Computed values

Task: estimate the a collision-limit estimate on ωB97M(2)//PBE0-D3(BJ) result for the gas-phase reaction HfCl4(SMe2) → HfCl4 + Me2S (remark: not checked against measurements).
Answer: upper-limit estimate of log10(k$_{∞}$ / s⁻¹) at T = 200 °C 9.3, upper-limit estimate of log10(k$_{∞}$ / s⁻¹) at T = 300 °C 10.8 and upper-limit estimate of log10(k$_{∞}$ / s⁻¹) at T = 400 °C 11.8

Task: estimate the r²SCAN result for an unsupported 1.09-nm-thick nanosheet with (110) faces, made of Ir in Fm-3m, cubic (8 layers of atoms, upper face decorated with ordered nitrogen adatoms (9.5 nm⁻²), J ∥ [001], T = 300 K) (remark: not checked against measurements; the adsorbed layer is unstable against desorbing as molecules).
Answer: ballistic conductance per unit width for a Fermi level shift of -0.2 eV 12.9 G₀/nm, ballistic conductance per unit width for a Fermi level shift of -0.1 eV 13.9 G₀/nm, ballistic conductance per unit width for a Fermi level shift of +0.1 eV 13.7 G₀/nm and ballistic conductance per unit width for a Fermi level shift of +0.2 eV 13.5 G₀/nm

Task: estimate the ωB97M-V//ωB97X-D3(BJ) result for the gas-phase dissociation ReOF3 → ReF3 + O (remark: not checked against measurements).
Answer: bond dissociation energy (BDE) at 0 K 5.99 eV

Q: What does r²SCAN give for an interstitial H atom in wurtzite AlN in P6$_{3}$mc, hexagonal (charge +1, C3v symmetry, local vibrational mode: the only one, mainly a stretch of N-H)?
A: The fraction of the mode's kinetic energy localized on the defect's H atom is 0.94, the normalized kinetic energy distribution (KED) weight in the mode for a neighboring N atom 1.01 Å away from the defect's H is 0.06 and the inclination to the c axis of the motion of the hydrogen atom in the defect is 0 degrees.

Q: What does GGA-PBEsol give for SnS-structured monolayer GeSe (at +2% strain along the armchair axis with the other axis held, uniform polarization reversal at fixed lattice) (remark: not checked against measurements)?
A: The switching barrier E$_{b}$ is 49.41 meV per 4-atom cell.

Task: estimate the r²SCAN result for interstitial H in a non-crystalline In-Ga-Zn mixed oxide (In:Ga:Zn = 4:1:1 by moles of metal) (charge -1, hydroxyl O bonded to In at 2.07, 2.21 and 2.54 Å, next O at 2.08 Å from H) (remark: a learned potential made the glass; this method's wavenumbers just missed their lab check).
Answer: harmonic O-H stretching frequency 3599 cm-1, O–H bond length 0.973 Å and Bader atomic charge of H 0.57 e

Task: estimate the scalar-relativistic r²SCAN result for a free pair of neutral cesium and lanthanum atoms (lowest-energy electronic solution found, classical scattering integral over the repulsive part of the pair potential, La impact on Cs at rest, energy as E$_{lab}$) (remark: not checked against measurements).
Answer: stopping cross section due to elastic nuclear collisions at 205 eV 700 eV Å², stopping cross section due to elastic nuclear collisions at 614 eV 1260 eV Å², stopping cross section due to elastic nuclear collisions at 2045 eV 2230 eV Å² and stopping cross section due to elastic nuclear collisions at 6135 eV 3530 eV Å²

Q: What does ωB97M-V//r²SCAN+rVV10 give for SiH$_{2}$Cl$_{2}$/GaN(0001) with OH and H$_{2}$O on the top-layer Ga atoms in a 3:1 ratio (coverage 0.95 per nm², reacted: split into SiOH3Cl (with OH from the surface, unbound) and Cl (on Ga), 1 Si-Cl bond opened) (remark: not checked against measurements; the slab has an unscreened polarization field; the surface is metastable, as it has a lower form; other products may be lower)?
A: The E$_{ads}$ for reactive adsorption from the gas phase (negative if exothermic) is -1.18 eV.

Q: What does HSE give for an interstitial Ru atom in 3C-SiC in F-43m, cubic (remark: a lower state may be missing; a less sure level; may be too deep; less sure for a partly filled d or f shell; this method missed its lab check)?
A: The (1+/2+) defect level above the top of the valence band is 1.90 eV and the (1+/2+) defect level below the bottom of the conduction band is 0.33 eV.

Task: estimate the RPBE on rescaled r²SCAN geometries (VASP) result for lanthanum on an aluminum site at a coherent twin boundary (CTB) on (111) in Al in Fm-3m, cubic (remark: not checked against measurements; the reference site may not be converged).
Answer: segregation energy at the site closest to the fault plane (negative = bound) -0.159 eV and minimum segregation energy among sites near the fault, negative if attractive -0.156 eV

Task: estimate the r²SCAN+rVV10 result for Cr on free-standing 1L h-BN with a single-ring hexavacancy (at the relaxed adatom position).
Answer: QTAIM charge of Cr 1.00 e, Hirshfeld moment on Cr 4.51 μ_B, spin moment of the whole cell (N↑ − N↓) 4 μ_B and minimum Cr–N separation 1.97 Å

Q: What does HSE06 + Boltzmann transport with a constant mean free path give for MoRhP in Pnma, orthorhombic (structure optimized with r2SCAN, axes chosen so that c > a > b) (remark: not checked against measurements)?
A: The three-axis-averaged transverse orbital Δρ/ρ(0) at Bℓ = 100 T nm (ℓ the mean free path) is 2.8 %, the three-axis-averaged transverse orbital Δρ/ρ(0) at Bℓ = 1000 T nm (ℓ the mean free path) is 100 %, the three-axis-averaged longitudinal orbital magnetoresistance at Bλ = 100 T·nm is 1.1 % and the three-axis-averaged longitudinal orbital magnetoresistance at Bλ = 1000 T·nm is 25 %.